Simulation summary

- ruthenium (0001) (clean starting surface, added oxygen coverage 7.9 nm⁻²), recoil ejection of Ru from the surface, Ru given 11.2 eV along the outward surface normal, 9 Ru-Ru and 2 Ru-O bonds to the rest of the surface, Δz = 1.16 Å below the highest atom, 0.76 nm² cell, 0 K, single run: r2SCAN molecular dynamics normal kinetic energy of the Ru atom at 13.16 fs 8.83 eV, normal kinetic energy of the Ru atom at 24.64 fs 7.11 eV, normal kinetic energy of the Ru atom at 39.64 fs 6.20 eV, normal kinetic energy of the Ru atom at 53.09 fs 5.24 eV, normal kinetic energy of the Ru atom at 70.82 fs 3.90 eV, normal kinetic energy of the Ru atom at 91.82 fs 2.47 eV
- NiSi$_{2}$ (Fm$\bar{3}$m, #225), fluorite structure, (001)[110] shear, other stress components relaxed: DFT (r2SCAN) (remark: past the peak, where the crystal may have given way; past the first instability in r2SCAN) strain along the plane normal under 40.2% shear 19.4 %
- adsorbate-free InAs(110), band of the rock of CH3 bonded to N (the lower in wavenumber of 2 such; 3 modes per cell) at the reacting site after the step SiMe3(NMe2) → SiMe3* + NMe2*, cell area 1.6 nm²: r2SCAN+rVV10 (remark: the product may have lower forms) ω$_{harm}$ (lowest mode of the band) 1072 cm⁻¹, ν̃_harm of the band's highest-wavenumber component 1136 cm⁻¹
- the gas-phase ligand exchange NiCl2 + SiH2Cl2 → NiHCl + SiHCl3: ωB97X-D3(BJ) distance between the newly bonded Ni and H atoms in the first product 1.52 Å, Ni-H Mayer BO (bond formed, product 1) 0.96, Hirshfeld atomic charge of nickel in product 1 0.42 e, length of the newly formed Si–Cl bond in the second product 2.03 Å, Mayer bond order of the new Si-Cl bond in the second product 1.22, Hirshfeld atomic charge of Si in the second reaction product 0.35 e